compound	symmetry	system	theory	result
ordered In0.5Ga0.5P0.5Sb0.5	Pmm2, #25	-	PBE	calculated band gap 0.0 eV
ordered PbS0.25Se0.25Te0.5	Pmm2, #25	-0.8% (010) biaxial strain	GFN1-xTB (tight binding)	volume 27 Å³ per atom
Pd2Ge	P63/mmc	at 3 GPa	PET-OMAD-S (machine-learned potential)	volume 14 Å³ per atom
ScInO3	R3c	-1% biaxial strain in the (10-10) plane	HSEsol	calculated band gap 4.4 eV
MgZn2Te3	P3m1, #156	+1.6% (11-20) biaxial strain	LDA	calculated band gap 1.0 eV
ordered HTa0.5Nb0.5O3	C2/c, #15	-	MACE-MPA-0 (machine-learned potential)	shear modulus (Hill average) 19.33 GPa; Young's modulus (Hill average) 52.29 GPa; Poisson's ratio (Hill average) 0.353; longitudinal speed of sound in a polycrystal 4.263 km/s; transverse speed of sound in a polycrystal 2.033 km/s; elastic Debye temperature 288.0 K
In2GaP3	Cm	-	LDA	lattice constant a 6.960 Å; lattice constant b 12.06 Å; lattice constant c 6.971 Å; density 4.721 g/cm³; mean distance to the nearest neighbour 2.412 Å; β of the conventional cell 109.4 °
Ge4WPbO8	P2/m, #10	-	PBEsol	density 6.053 g/cm³; mean distance to the nearest neighbour 1.860 Å; lattice constant a 7.650 Å; lattice constant b 3.121 Å; lattice constant c 9.310 Å; β of the conventional cell 92.36 °